{"compound": "tetragonal NiCuIn₄", "space_group": "P4/mmm", "system": "at the lattice parameters of NiAuIn₄", "method": "r2SCAN", "average distance from each atom to its closest neighbor [Å]": 2.734, "average Cu-site bond length (8 nearest neighbors) [Å]": 2.789}